MgGeS2 (R-3m)
functional: PBEsol
remark: without LO-TO splitting
maximum zone-center phonon frequency (no LO-TO splitting): 271 cm-1

Cd2Mg2SSe3 (P3m1)
functional: SevenNet-0 (machine-learned potential)
remark: without LO-TO splitting
maximum zone-center phonon frequency (no LO-TO splitting): 328 cm-1